Simulation summary

DFT-r2SCAN gives Al2IrRh (Fm-3m) (remark: without LO-TO splitting) a maximum zone-center phonon frequency (no LO-TO splitting) of 344 cm-1. DFT-HSE06 predicts that ZnRuTi2 (P4/mmm) (+2% strain applied along the [001] axis) (remark: without LO-TO splitting) has a maximum zone-center phonon frequency (no LO-TO splitting) of 310 cm-1. DFT-r2SCAN gives MgPt3 (Pm-3m) (remark: without LO-TO splitting) a maximum zone-center phonon frequency (no LO-TO splitting) of 273 cm-1. DFT-PBEsol gives CuNiTaSi2 (I-4m2) (remark: without LO-TO splitting) a maximum zone-center phonon frequency (no LO-TO splitting) of 577 cm-1. DFT-r2SCAN gives SnPd8Ge (C2/m) (remark: without LO-TO splitting) a maximum zone-center phonon frequency (no LO-TO splitting) of 252 cm-1. DFT-r2SCAN predicts that Sr3Ca3SnS8 (R-3m) (remark: without LO-TO splitting) has a maximum zone-center phonon frequency (no LO-TO splitting) of 274 cm-1. N12 gives In2CuAgTe4 (I-42m) (biaxially strained by -2% in the (001) plane) (remark: without LO-TO splitting) a maximum zone-center phonon frequency (no LO-TO splitting) of 178 cm-1. DFT-PBEsol gives NiIr2 (P-3m1) (under uniaxial strain of +2% in the [11-20] direction, other dimensions fixed) (remark: without LO-TO splitting) a maximum zone-center phonon frequency (no LO-TO splitting) of 259 cm-1.